DFT results

According to GFN1-xTB (tight binding), orthorhombic Ge3Si2Sn [Imm2, #44] (under uniaxial strain of +1% in the [001] direction) has a strain energy per atom of 0.502 meV per atom and an axial stress under uniaxial loading (tensile positive) of 0.671 GPa.